DFT results

[r²SCAN] indium gallium oxide (amorphous, 2 In per 1 Ga), In atom (bonded to 6 O at 2.08 to 2.47 Å), quenched structure 4, no defects (remark: such values missed their lab check, which had only other elements; a learned potential made the glass; the sign means little, as η is near 1): QCC C_Q for In-115 = 276 MHz, asymmetry parameter η of the electric field gradient tensor = 0.92
[HSE06 on r2SCAN geometries] indium zinc oxide (amorphous, 2 In per 1 Zn), In atom (bonded to 5 O; 3.51 Å from the defect) at interstitial H (charge -1; as a hydroxyl; nearest metals Zn at 2.1 Å, Zn at 2.4 Å, In at 2.7 Å, In at 2.8 Å and In at 2.9 Å) (remark: such values missed their lab check, which had only other elements; a learned potential made the glass; it may ionize in a larger cell; metals trap two of the electrons, and in HSE06 such forms are almost never as stable as charge +1): QCC C_Q for In-115 = 221 MHz
[r²SCAN] amorphous In-Ga oxide (In:Ga = 3:1), In atom (bonded to 6 O; 2.65 Å from the defect) at interstitial H (charge +1; as a hydroxyl; nearest metals In at 2.5 Å, In at 2.7 Å, In at 2.9 Å, In at 3.2 Å and In at 3.3 Å) (remark: such values missed their lab check, which had only other elements; a learned potential made the glass): QCC C_Q for In-115 = -168 MHz, asymmetry parameter η of the electric field gradient tensor = 0.72
[r²SCAN] amorphous 3:2:1 indium-gallium-zinc oxide, In atom (bonded to 5 O at 2.06 to 2.27 Å), quenched structure 8, no defects (remark: such values missed their lab check, which had only other elements; a learned potential made the glass): QCC C_Q for In-115 = 378 MHz, asymmetry parameter η of the electric field gradient tensor = 0.54
[LAK on r2SCAN geometries] indium zinc oxide (amorphous, 5 In per 1 Zn), In atom (bonded to 6 O; 3.85 Å from the defect) at an O vacancy holding two H (charge 0; as two H on metals; the missing O was bonded to 3 In; nearest metals In at 2.0 Å, In at 2.3 Å, In at 2.5 Å, Zn at 2.9 Å and In at 3.4 Å) (remark: such values missed their lab check, which had only other elements; a learned potential made the glass; the sign means little, as η is near 1): QCC C_Q for In-115 = 185 MHz
[r²SCAN] amorphous In2O3 (a-In2O3), In atom (bonded to 6 O at 2.09 to 2.39 Å), quenched structure 5, no defects (remark: such values missed their lab check, which had only other elements; a learned potential made the glass): QCC C_Q for In-115 = -193 MHz, asymmetry parameter η of the electric field gradient tensor = 0.83
[HSE06 on r2SCAN geometries] amorphous 10:1:1 indium-gallium-zinc oxide, In atom (with a share of the trapped electrons; neighbours O at 2.15, 2.21, 2.27, 2.36 and 2.36 Å; nearest metal In at 2.74 Å; 2.72 Å from the defect) at interstitial H (charge -1; as a hydroxyl; nearest metals Ga at 2.4 Å, In at 2.6 Å, In at 2.7 Å, In at 2.7 Å and In at 3.2 Å) (remark: such values missed their lab check, which had only other elements; a learned potential made the glass; metals trap two of the electrons, and in HSE06 such forms are almost never as stable as charge +1; includes a lasting rearrangement of the glass): QCC C_Q for In-115 = 195 MHz, asymmetry parameter η of the electric field gradient tensor = 0.50
[LAK on r2SCAN geometries] amorphous In-Ga-Zn oxide (In:Ga:Zn = 3:1:1), In atom (bonded to 5 O; 2.68 Å from the defect) at interstitial H (charge -1; as a hydroxyl; nearest metals In at 2.7 Å, In at 2.7 Å, In at 2.7 Å, In at 2.8 Å and Ga at 3.1 Å) (remark: such values missed their lab check, which had only other elements; a learned potential made the glass; metals trap two of the electrons, and in HSE06 such forms are almost never as stable as charge +1; includes a lasting rearrangement of the glass): QCC C_Q for In-115 = 263 MHz